aqueous cleavage of the Si-N bond of Si(NH2)2(OH)-NHSiH3 (a cluster model of silicon nitride) by water (helped by NH4⁺), 3 further explicit waters, etchant at 1 mol/L, associative path | r2SCAN-D4/SMD//B3LYP-D4 (remark: this method missed its lab check; ωB97M-V's Si-N barriers are far below those from measured etch rates) | overall free-energy barrier ΔG‡ (25 °C, largest climb from the reactants or any earlier minimum): 40.4 kJ/mol | log10 of the per-bond transition state theory rate in s⁻¹ at 25 °C in 1 M etchant: 5.7
amorphous InGaZnO4 (cooled at 270 K/ps), Ga atom (bonded to 4 O; 2.54 Å from the defect) at an O vacancy holding one H (charge +1; as H on metal; the missing O was bonded to 1 In and 3 Zn; nearest metals Zn at 1.9 Å, Zn at 2.3 Å, In at 2.6 Å, Zn at 2.9 Å and Ga at 3.2 Å) | r2SCAN (remark: not checked against measurements; a learned potential made the glass; includes a lasting rearrangement of the glass; without the cell's charged background, about 0.2 eV higher per unit of positive charge; with the core hole its sign may differ) | Ga 1s XPS binding energy shift (initial-state approximation) referenced to the mean of all Ga sites in the defect-free film: -0.12 eV | ΔEB(Ga 1s, initial state) with respect to the same site in the defect-free cell: -0.03 eV
free-standing HfO2 slab (parent phase: antipolar orthorhombic Pbca, orientation: (100), cation layers: 6), indexed on a 10.0 × 5.2 × 5.0 Å cell, with 2 H2O taken up on each face per 26 Å² cell | r2SCAN+rVV10 (remark: not checked against measurements) | mean interplanar spacing of cation planes 1 and 2 over both film surfaces, indexed from each surface inwards: 2.298 angstrom | mean interplanar spacing of cation planes 2 and 3 over both film surfaces, indexed from each surface inwards: 2.686 angstrom | mean interplanar spacing of cation planes 3 and 4 over both film surfaces, indexed from each surface inwards: 2.302 angstrom
free-standing Hf0.5Zr0.5O2 slab (parent phase: polar orthorhombic Pca21, orientation: (001), cation layers: 6), polar axis c, Hf and Zr in alternate planes, 1×2 cell, with 1 × (OH⁻ added on the positive face and H⁺ added on the negative face) per 53 Å² cell | r2SCAN+rVV10 (remark: not checked against measurements) | average bond length of OH coordinated to 2 cations on the positively polarized surface: 2.16 angstrom | average QTAIM charge of OH with 2 cation neighbors at the surface with positive polarization charge: -0.66 e